Simulation summary

the formation of the TiCl₃(PH₃)⁺/Cl⁻ ion pair in electron collisions with free TiCl₄(PH₃) molecules was studied in B2GP-PLYP-D3(BJ)//ωB97X-D3(BJ) (remark: not checked against measurements), where its thermochemical threshold energy at 0 K equals 7.19 eV.
Within r²SCAN-D4//ωB97X-D3(BJ), the gas-phase dissociative ionization e⁻ + nPr → C3H6⁺ + H + 2 e⁻ (parent molecule: propyl radical) (remark: not checked against measurements) is found to have a thermochemical threshold energy at 0 K of 10.89 eV.